| Crystal | Symmetry | Functional | Result |
|---|---|---|---|
| HfFe₄Ni₁₅ | P4/mmm | r²SCAN | sizes of spin moments (with spin-orbit coupling, Fe) 3.23 μB; net spin moment (with spin-orbit coupling) 21.17 μB per formula unit |
| PaOBrCl | R3m | r²SCAN+rVV10 | sizes of spin moments (with spin-orbit coupling, Pa) 0.58 μB; net spin moment (with spin-orbit coupling) 0.93 μB per formula unit |
| Li₂Tl₃NpSe₆ | C2/m | r²SCAN+rVV10 | sizes of spin moments (with spin-orbit coupling, Np) 2.34 μB |
| FeIr | Pnma | r²SCAN | sizes of spin moments (with spin-orbit coupling, Fe) 2.99 μB |
| MnPdCuAu | I-4m2 | r²SCAN | sizes of spin moments (with spin-orbit coupling, Mn) 4.15 μB |
| PdPt₄Cu | P4/mmm | r²SCAN | sizes of spin moments (with spin-orbit coupling, Pd) 0.09 μB; sizes of spin moments (with spin-orbit coupling, Pt) 0.06 μB; net spin moment (with spin-orbit coupling) 0.32 μB per formula unit |
| Ti₂Co₂RhIrAl₂ | P-4m2 | r²SCAN | sizes of spin moments (with spin-orbit coupling, Co) 1.39 μB; net spin moment (with spin-orbit coupling) 0.07 μB per formula unit |
| UCu₂P₂ | P-3m1 | r²SCAN | sizes of spin moments (with spin-orbit coupling, U) 1.84 μB |
| ScHfFeCo | P4mm | r²SCAN | sizes of spin moments (with spin-orbit coupling, Fe) 0.59 μB; sizes of spin moments (with spin-orbit coupling, Co) 1.12 μB; net spin moment (with spin-orbit coupling) 0.20 μB per formula unit |
| NaGdPo₂ | R-3m | r²SCAN+rVV10 | sizes of spin moments (with spin-orbit coupling, Gd) 7.01 μB |
| K₂PbPuBr₈ | P2/m | r²SCAN+rVV10 | sizes of spin moments (with spin-orbit coupling, Pu) 3.83 μB |
| CeThPu₂P₄ | P2/m | r²SCAN | sizes of spin moments (with spin-orbit coupling, Ce) 0.80 μB; sizes of spin moments (with spin-orbit coupling, Pu) 4.55 μB |